When CoRh$_9$Ir$_2$ (space group P4/mmm, no. 123) is calculated with DFT (r2SCAN), the cell volume per atom is 13.6 Å3/atom.

When LiAmSe$_2$ (space group R$\bar{3}$m, no. 166) is calculated with DFT (r2SCAN), the cell volume per atom is 24.2 Å3/atom.

We ran r2SCAN+rVV10 on RbRe2O4F7 (space group P2/c) and found that its cell volume per atom is 14.3 Å3/atom.

We ran DFT (r2SCAN) on Ce$_3$Nd$_5$N$_8$ (space group R$\bar{3}$m, no. 166) and found that its cell volume per atom is 16.8 Å3/atom.